Computed values

Formula & Symmetry & Method & Result \\
\hline
Ge6 Os7 Yb4 & Im$\bar{3}$m & DFT (r2SCAN) & normalized volume derivative of the magnetic moment, (V/M)(dM/dV) 0.27; bulk modulus (K) 178 GPa \\
Ba1 Mn4 Sb12 & Im$\bar{3}$ & r2SCAN+rVV10 & elastic stiffness C11 95.7 GPa; elastic stiffness C12 16.6 GPa; elastic stiffness C44 26.7 GPa \\
La3P2Se & P-3m1 & r2SCAN+rVV10 & PDOS(E$_{F}$) of lanthanum 5d orbitals per eV per atom of La 0.40; PDOS(E$_{F}$) of lanthanum 4f orbitals per eV per atom of La 0.057; PDOS(E$_{F}$) of phosphorus 3p orbitals per eV per atom of P 0.050; PDOS(E$_{F}$) of selenium 4p orbitals per eV per atom of Se 0.040 \\
Al5 Pt2 Y1 & Immm & DFT (r2SCAN) & bulk modulus K 119 GPa \\
LuTiGe & P4/nmm & DFT (r2SCAN) & Fermi-level density of states 0.40 per eV per atom \\
MgNiSn3 & Cmmm & DFT (r2SCAN) & atomic volume 23.1 Å^3/atom \\
Ge4 In4 Sr3 & Immm & DFT (r2SCAN) & resistivity–mean free path product along the worst axis 49.6 ×10⁻¹⁶ Ω m² \\
Fe1 Pu1 Rb1 S3 & P2$_{1}$/m & r2SCAN+rVV10 & atomic volume 26.8 Å^3/atom \\
troilite (iron monosulfide) & P$\bar{6}$2c & r2SCAN shifted to the HSE06 gap & calculated absorption edge offset above E$_{g}$ 0.02 eV; direct absorption onset at α = 10 μm⁻¹ 2.37 eV; absorption coefficient at 589 nm from direct transitions 0.00 per μm; ideal solar cell efficiency for a 0.5 μm thick absorber with direct absorption only 15.2 % \\
Ca3 Cu2 Ir2 Si4 & Immm & DFT (r2SCAN) & elastic stiffness C44 53.4 GPa; elastic stiffness C55 65.7 GPa; elastic stiffness C66 80.0 GPa \\
(HBr)2(Se2Br2) & P1 & r2SCAN+rVV10 & mean Bader charge on hydrogen atoms 0.20 e; mean Bader charge on selenium atoms 0.23 e; mean Bader charge on bromine atoms -0.21 e \\
O2 Sc2 Se1 & P6$_{3}$/mmc & DFT (r2SCAN) & pressure derivative of the band gap 8.9 meV/GPa; calculated dE_g/d ln V -1.24 eV; calculated slope of the minimum direct gap vs. ln(V/V$_{0}$) -1.48 eV; bulk modulus (K) 138 GPa \\
Na5H7Se4O18 & P-1 & DFT (r2SCAN) & ΔE$_{hull}$ 0.0 meV per atom; E$_{coh}$ 3.64 eV per atom; crystallographic density D$_{x}$ 3.02 g/cm^3 \\
Cu5 Ga1 & R32 & DFT (r2SCAN) & bare Drude plasma energy 7.75 eV; smallest eigenvalue of the unscreened plasma frequency tensor 7.47 eV; ħω of the lowest plasmon 13.41 eV; plasmonic quality factor −ε$_{1}$/ε$_{2}$ at 633 nm 2.0; solar absorptance at zero transmittance 22 %; visible light transmittance of a 10 nm film 36 % \\
SrCaF2 & R-3m & DFT (r2SCAN) & Ca–F nearest-neighbor distance 2.27 Å; Sr–F nearest-neighbor distance 2.53 Å \\
Co2 Ge2 Y1 Zn1 & P$\bar{3}$m1 & DFT (r2SCAN) & resistivity–mean free path product along the worst axis 34.1 ×10⁻¹⁶ Ω m² \\
As4 P3 S1 Y8 & R$\bar{3}$m & DFT (r2SCAN) & heat of formation -1.93 eV per atom \\
ZrBr3 & P63/mcm & r2SCAN+rVV10 & Bader volume averaged over Zr sites 13.9 Å3; Bader volume averaged over Br sites 36.0 Å3 \\
C$_{15}$H$_{9}$ClN$_{4}$O & P$\bar{1}$ & r2SCAN+rVV10 & ΔE$_{hull}$ 340 meV per atom; E$_{coh}$ 5.31 eV per atom; crystallographic density D$_{x}$ 1.52 g/cm^3 \\
LiAg(BF4)2 & P-3m1 & DFT (r2SCAN) & principal component of the electric field gradient at the lithium site 0.047 ×10²¹ V/m²; EFG asymmetry parameter η at the Li site 0.00; Li quadrupolar coupling constant C$_{Q}$ (absolute value) 0.046 MHz; highest Li NQR frequency 0.023 MHz; principal component of the electric field gradient at the silver site -3.21 ×10²¹ V/m²; EFG asymmetry parameter η at the Ag site 0.00 \\
Fe1 Mn2 & Cmcm & DFT (r2SCAN) & plasma energy 3.30 eV; RMS Fermi velocity 2.95 ×10⁵ m/s; ρ·λ 14.8 ×10⁻¹⁶ Ω m²; smallest intraband plasma frequency 2.98 eV; ħω_p (max) 3.53 eV; ρ × λ (best axis) 12.8 ×10⁻¹⁶ Ω m² \\
molybdenum oxide dichloride & Cm & hybrid DFT (HSE06) & calculated electronic band gap 0.00 eV \\
ordered SbTe$_{0.5}$S$_{2.5}$ & Cmcm & r2SCAN+rVV10 shifted to the HSE06 gap & zero-frequency electronic refractive index 3.87; high-frequency dielectric constant ε$_{∞}$ 15.0; real refractive index (589 nm) 3.42; optical birefringence (λ → ∞) 2.253; double refraction for 589 nm light 0.669; direct absorption onset at α = 1 μm⁻¹ 0.93 eV \\
BaCaAs & I4/mmm & r2SCAN+rVV10 & G 25.0 GPa; E-modulus 60.7 GPa; Poisson ratio 0.21; crystallographic density D$_{x}$ 4.36 g/cm^3; bulk modulus (K) 35.0 GPa; universal anisotropy index A^U 0.60 \\
Ga1 In4 S6 & Cc & hybrid DFT (HSE06) & calculated electronic band gap E$_{g}$ with SOC included 0.00 eV \\
barium yttrium niobate & C2/m & DFT (r2SCAN) & Nb–O nearest-neighbor distance 2.00 Å; Y–O nearest-neighbor distance 2.24 Å; Ba–O nearest-neighbor distance 2.78 Å \\
Co1 Ni2 Zn8 & Immm & DFT (r2SCAN) & principal component of the electric field gradient at the cobalt site -7.64 ×10²¹ V/m²; EFG asymmetry parameter η at the Co site 0.14; Co quadrupolar coupling constant C$_{Q}$ (absolute value) 77.6 MHz; highest Co NQR frequency 16.6 MHz; principal component of the electric field gradient at the nickel site 1.09 ×10²¹ V/m²; EFG asymmetry parameter η at the Ni site 0.08 \\
La11 O24 Y5 & C2 & hybrid DFT (HSE06) & calculated electronic band gap 4.61 eV \\
Gd1 O5 Ti2 & Pbam & r2SCAN+U & m$_{e}$* 3.00 mₑ \\
Ge2 Sr1 Y2 & P4/mbm & DFT (r2SCAN) & d$_{NN}$(Ge–Ge) 2.54 Å; Sr–Ge nearest-neighbor distance 3.13 Å; Y–Ge nearest-neighbor distance 3.17 Å \\
Mn1 Pd3 Pt12 & P4/mmm & DFT (r2SCAN) & manganese 3d occupation number per atom 5.5; Mn 3d-band center vs. E$_{F}$ (occupied states) -2.82 eV; palladium 4d occupation number per atom 9.2; Pd 4d-band center vs. E$_{F}$ (occupied states) -2.82 eV; platinum 5d occupation number per atom 8.9; Pt 5d-band center vs. E$_{F}$ (occupied states) -3.34 eV \\
Ba2 Se5 Sn1 Te1 & Cmc2$_{1}$ & r2SCAN+rVV10 & barium 5p occupation number per atom 6.0; Ba 5p-band center vs. E$_{F}$ (occupied states) -13.33 eV; tin 5s occupation number per atom 1.4; Sn 5s-band center vs. E$_{F}$ (occupied states) -7.61 eV; tin 5p occupation number per atom 2.1; tellurium 5s occupation number per atom 1.9 \\